{"formula": "rhombohedral InGaO3", "sg": "R3c, No. 161", "case": "(11-20) face, d_slab = 7.9 Å", "observed": "bulk InGaO3 (β-Ga2O3 type, C2/m): band gap 3.3 eV (approximate)", "xc": "DFT (PBEsol)", "calculated electronic band gap [eV]": 1.40}
{"formula": "monoclinic ordered W0.5Mo0.5SeTe", "sg": "Pm, No. 6", "case": "2D slab, layer count 1", "xc": "HSE06 hybrid DFT", "calculated electronic band gap [eV]": 1.79}
{"formula": "trigonal Hg3Mg3Se5S", "sg": "P31m, No. 157", "xc": "HSE06@PBE", "calculated electronic band gap [eV]": 1.22}
{"formula": "orthorhombic Nb2CN", "sg": "Amm2, No. 38", "xc": "DFT (PBE)", "calculated electronic band gap [eV]": 0.00}